First-principles data

Within ωB97X-D3(BJ), gaseous MgHCl⁻ (doublet, anion of: chlorohydridomagnesium) is found to have a ZPE of 0.132 eV.
gaseous InCl3(CO)⁻ (doublet, anion of: carbonyltrichloroindium) was studied in ωB97X-D3(BJ) (remark: the ion is at best metastable), where its ZPE equals 0.241 eV, its harmonic frequency of the softest vibrational mode equals 42 cm⁻¹ and its highest harmonic vibrational frequency equals 1886 cm⁻¹.